Calculated properties

When CdGa2SiAs4 (space group I-42m, No. 121) is calculated with a calculation of effective masses (r2SCAN on HSE06's structure, without spin-orbit coupling), the absolute VBM offset between spin channels is 0.00 eV and the direction-averaged effective mass of electrons or holes, whichever is heavier (r2SCAN) is 0.36 m₀.
We ran a calculation of effective masses (r2SCAN on HSE06's structure, without spin-orbit coupling) on cubic scandium nitride and found that its absolute VBM offset between spin channels is 0.00 eV and its direction-averaged effective mass of electrons or holes, whichever is heavier (r2SCAN) is 0.42 m₀.
When lanthanum iodide (space group Cmcm, No. 63) is calculated with a calculation of effective masses (r2SCAN on HSE06+D3's structure, without spin-orbit coupling), the absolute VBM offset between spin channels is 0.00 eV.
We ran a calculation of effective masses (r2SCAN on HSE06's structure, without spin-orbit coupling) on Ba4Hf3PoO12 (space group R-3, No. 148) and found that its absolute VBM offset between spin channels is 0.00 eV.